formula & symmetry & system & functional & result \\
\hline
YTh₆Au₃ & P6₃mc, hexagonal & - & r²SCAN & density 11.69 g/cm³; energy above competing phases 66 meV/atom; cohesive energy 5.40 eV/atom; states at Fermi level 1.26 per eV per atom \\
ThV₂O₆ & C2/m, monoclinic & - & r²SCAN & net magnetic moment 0.0 μB per atom \\
CsPd2F5 & Imma & - & r²SCAN & density 5.32 g/cm³; energy above competing phases -23 meV/atom; cohesive energy 3.54 eV/atom \\
LuSI & Pmmn & - & PBE & formation energy -1.8 eV per atom \\
Y2CuTiO6 & P21/m & - & r²SCAN+U & largest atomic moment 0.63 μB; magnetisation 0.00 T; lead of parallel spins over the best other order -7 meV per magnetic atom \\
ordered Cs₀.₅Rb₁.₅Br₃ & I4mm, tetragonal & - & r²SCAN+rVV10 & net magnetic moment 0.0 μB per atom \\
Bi2MgSe4 & R-3m & gap: HSE06, wavelength: 589, thickness: 500 & an independent-particle absorption spectrum (r²SCAN+rVV10, shifted to HSE06's gap) & calculated height of the onset of absorption above the band gap 0.57 eV; spread of the onset of absorption between polarisations 0.49 eV; absorption coefficient at 589 nm 6.42 per μm; limiting solar efficiency of a film 500 nm thick 21.3 % \\
CdAs₄ & P2₁/c, monoclinic & - & r²SCAN & net magnetic moment 0.0 μB per atom \\
Sc6Ru2Ga & Immm & - & r²SCAN & net magnetic moment 0.0 μB per atom \\
C3H3S2I & P-1 & - & r²SCAN+D4 & energy above competing phases 154 meV/atom \\
CsMo₂O₂(PO₄)(P₂O₇) & P2₁, monoclinic & - & r²SCAN+U & volume 16 Å³ per atom \\
LiNiPd₂ & Cmmm, orthorhombic & double counting: fixed, kelvin: 600 & PBEsol+DMFT at 600 K with a fixed double counting, paramagnetic & electronic heat capacity coefficient γ by DMFT, per formula unit 24.3 mJ/(mol K²) \\
CsAg3S2 & R-3m & - & r²SCAN & calculated least direct gap 3.26 eV \\
NH4P & P21/c & - & r²SCAN+D4 & lattice energy 55.5 kJ/mol; lattice energy without the dispersion term 38.0 kJ/mol \\
RbCaBi & P4/nmm, tetragonal & - & r²SCAN+rVV10 & density 4.40 g/cm³; cohesive energy 2.75 eV/atom \\
TiTaN3 & Pnma & - & r²SCAN & formation energy -1.3 eV per atom \\